According to transition-state theory on rev-vdW-DF2//r2SCAN+rVV10, the reaction Ru(tmm)(CO)3 → Ru(tmm)(CO)2* + CO (Ru(tmm)(CO)3 = tricarbonyl(trimethylenemethane)ruthenium) at a full inhibitor layer of 2,2,6,6-tetramethyl-3,5-heptanedione (enol) (bound by Hthd + OH* → C11H19O2* + H2O; 1.4 per nm²), less one molecule per cell, on amorphous SiO$_2$ surface bearing 4.1 OH groups per nm² (1.45 nm² cell, gas at 10 Pa) (remark: not checked against measurements; from a constrained structure, not a true saddle; one patch of a glass that a learned potential made; the constraint may raise the top; the slab has a lower form; with estimated vibrations) has a log10 of the first-order rate constant for reaction of the adsorbed species, in s⁻¹, at 250 °C of -9.8.